At the one-shot HSE06 on r2SCAN+rVV10 orbitals and geometries level, a free-standing (001) film of 6 cation layers cut from polar orthorhombic (Pca21) HfO2 (polar axis c, 1×2 cell, with 3 × (F⁻ added on the positive face and O replaced by F on the negative face) per 52 Å² cell) (remark: not checked against measurements; includes the effect of the field from its faces' net charge; it may have no barrier to the lower form; only metastable) shows an excess energy per surface area (mean of both faces, relative to the crystal and free HF and H2O at 0 K) of 0.487 J/m² and an energy relative to the bulk monoclinic (P21/c) phase and free HF and H2O at 0 K of 204.6 meV per cation.